Computed values

crystal; case; method; remark; energy of the parent bulk crystal relative to the bulk monoclinic (P21/c) phase [meV per cation]
a free-standing (001) film of 6 cation layers cut from tetragonal (P42/nmc) Hf0.5Zr0.5O2; indexed on a 3.6 × 3.6 × 5.2 Å cell, Hf and Zr in alternate planes, with 1 NH3 taken up on each face per 26 Å² cell; r2SCAN+rVV10; not checked against measurements; 94.5
unsupported (101) nanosheet comprising 2 cationic layers of t-ZrO2 (P42/nmc); 3.6 × 3.6 × 5.2 Å cell setting, bare surfaces, lateral lattice parameters relaxed, areas from the unrelaxed slab; LDA on r2SCAN+rVV10 geometries; not checked against measurements; 54.7